DFT results

crystal  symmetry  functional  remark  mixing enthalpy with respect to C2/m Li₂SnI₄ and C2/m Li₂PbI₄ [meV/atom]
Li4SnPbI8  P-1  N12  doubtful: it includes the strain energy of another functional's geometry  0.183